K3Ag2AuBi2 (C2/m) was studied in HSE06, where its calculated lowest direct bandgap equals 1.26 eV.

Ba3In2O5F2 (I4/mmm) was studied in HSE06, where its calculated lowest direct bandgap equals 4.29 eV.

Within HSEsol, NaMgGaP2 (P3m1) is found to have a calculated lowest direct bandgap of 1.12 eV, a ρ of 2.92 g/cm3 and a decomposition energy ΔEd (compound minus competing phases) of 63 meV/atom.

Within HSE06, Be3HCl5 (Cc) is found to have a calculated lowest direct bandgap of 8.00 eV.

Within r2SCAN+rVV10, TlAl2AsO6 (Cmcm) is found to have a calculated lowest direct bandgap of 4.22 eV.

Ir2SbAsTe2 (P21) was studied in HSE06, where its calculated lowest direct bandgap equals 1.60 eV.

Within r2SCAN+U, NaV2O4 (P21/m) is found to have a calculated lowest direct bandgap of 0.42 eV.

Within r2SCAN, KCoF4 (Cm) is found to have a calculated lowest direct bandgap of 0.71 eV.

Within HSE06, LiAgAl2Te4 (I-42m) is found to have a calculated lowest direct bandgap of 2.02 eV.

Within HSE06, ZnPtF6 (R-3) is found to have a calculated lowest direct bandgap of 4.37 eV.

Within r2SCAN+rVV10, KTbTe2 (R-3m) (remark: 4f levels left out) is found to have a calculated lowest direct bandgap of 2.49 eV.

Within HSE06, Ag4TiTe4 (I-42m) is found to have a calculated lowest direct bandgap of 1.84 eV.

Within r2SCAN, Cs3AlO3 (P21/c) is found to have a calculated lowest direct bandgap of 3.23 eV.

Fe3Sn2F13 (P-1) was studied in PBE, where its calculated lowest direct bandgap equals 0.92 eV.

RbSc2F7 (P4/mmm) was studied in HSE06, where its calculated lowest direct bandgap equals 8.71 eV and its ρ equals 2.92 g/cm3.

Within HSE06, lithium niobate (LiNbO3) (I4/m) is found to have a calculated lowest direct bandgap of 5.78 eV. When LiNbO3 (R3c) is measured, the smallest direct gap is 3.9 eV (single crystal, 298 K, direct transition).

CsRbMg2Bi2 (P4mm) was studied in HSE06, where its calculated lowest direct bandgap equals 1.07 eV.

La2V2O3Se2 (I4/mmm) was studied in r2SCAN, where its calculated lowest direct bandgap equals 0.95 eV.

Within r2SCAN+U, Cs4NiO5 (P-1) is found to have a calculated lowest direct bandgap of 0.56 eV.

RbCa2InI6 (Pmn21) was studied in HSE06, where its calculated lowest direct bandgap equals 3.96 eV.

RbSiON (Iba2) was studied in r2SCAN, where its calculated lowest direct bandgap equals 4.20 eV.

Within HSE06, potassium calcium chloride (KCaCl3) (Cmcm) is found to have a calculated lowest direct bandgap of 6.84 eV.

Within HSE06, NaLa2TaO6 (P21/c) is found to have a calculated lowest direct bandgap of 5.85 eV.

B2O3 (Fdd2) was studied in HSE06, where its calculated lowest direct bandgap equals 7.70 eV.

Within HSE06, lithium sulfide (Li2S) (P63mc) is found to have a calculated lowest direct bandgap of 4.82 eV, a ρ of 1.69 g/cm3 and a decomposition energy ΔEd (compound minus competing phases) of 94 meV/atom. Experimentally, Li2S (fluorite, Fm-3m) has a density of 1.63 g/cm³ (X-ray).

Within r2SCANh, Na5Li3Ti2S8 (C2/c) is found to have a calculated lowest direct bandgap of 3.40 eV, a ρ of 2.18 g/cm3 and a decomposition energy ΔEd (compound minus competing phases) of -12 meV/atom.

Within HSE06, thallium(I) selenide (Tl2Se) (P-3m1) is found to have a calculated lowest direct bandgap of 0.50 eV.

Within HSE06, LiBeN (Pnma) is found to have a calculated lowest direct bandgap of 2.98 eV.

rubidium orthoborate (Rb3BO3) (P63/m) was studied in PBE, where its calculated lowest direct bandgap equals 1.35 eV.

Au2AsS2 (C2/m) was studied in HSE06, where its calculated lowest direct bandgap equals 1.76 eV.

Within HSE06, beryllium fluoride (BeF2) (I4/mcm) is found to have a calculated lowest direct bandgap of 10.98 eV.

Cu2CdO4 (Fd-3m) was studied in r2SCAN+rVV10, where its calculated lowest direct bandgap equals 0.87 eV.